First-principles data

trigonal Se6Sn3Te2Zr (space group P3m1) by rev-vdW-DF2 => V/N 27.5 Å³ per atom
cubic BaCeFeO6Sr (space group F-43m) by GGA-PBEsol => V/N 13.5 Å³ per atom
tetragonal Al2CoMnNi2Ti2 (space group P-4m2) by PET-OMat-S (machine-learned potential) => V/N 12.6 Å³ per atom
trigonal As3GaIn7Sb5 (space group P3m1) by r2SCAN meta-GGA => V/N 32.0 Å³ per atom
BaSrYNbO6 (space group I-4) by r2SCAN meta-GGA => V/N 14.6 Å³ per atom
monoclinic Hg2MgS3 (space group Cc), uniaxial strain ε = +1.2% along [010] by r2SCAN meta-GGA => V/N 24.9 Å³ per atom
tetragonal HfLa2Pb3Rh4 (space group P-4m2) by GGA-PBEsol => V/N 22.1 Å³ per atom
monoclinic B3V2Zr2 (space group C2/m), +2% isotropic strain within the (010) plane by r2SCAN meta-GGA => V/N 14.1 Å³ per atom
TaP (space group I41md), +0.8% uniaxial strain along [110] by GGA-PBEsol => V/N 15.5 Å³ per atom
stannite Cu2CdSiTe4 (space group I-42m), -3% biaxial strain in the (100) plane by HSE06 hybrid DFT => V/N 27.5 Å³ per atom
TiPt2Al5 (space group I4/mmm), +2.4% uniaxial strain along [100] by EAM (force field) => V/N 15.9 Å³ per atom
tetragonal Mo3NbTa2 (space group P4/mmm) by r2SCAN meta-GGA => V/N 16.7 Å³ per atom
monoclinic Cd4HgS4Te (space group Cm) by HSE06 hybrid DFT => V/N 27.3 Å³ per atom
trigonal Cd3MgSSe3 (space group P3m1), -1.5% isotropic strain within the (0001) plane by r2SCAN meta-GGA => V/N 26.9 Å³ per atom
tetragonal Ga4Mn5Zn (space group P4/mmm), +2.4% isotropic strain within the (001) plane by GGA-PBEsol => V/N 12.9 Å³ per atom
Ti8SnGeN4O2 (space group Imm2), -1.2% biaxial strain in the (001) plane by PET-MAD-S 1.6 (machine-learned potential) => V/N 11.5 Å³ per atom